rev-vdW-DF2 gives CCHCHCHO adsorbed on Mo(321) a minimum adsorbate–surface C–Mo distance of 2.06 angstrom, a minimum adsorbate–surface O–Mo distance of 2.16 angstrom, a longest C-C bond length in the adsorbate of 1.46 angstrom, a longest intra-adsorbate C-H bond length of 1.12 angstrom and a d_C–O of the adsorbed species of 1.44 angstrom.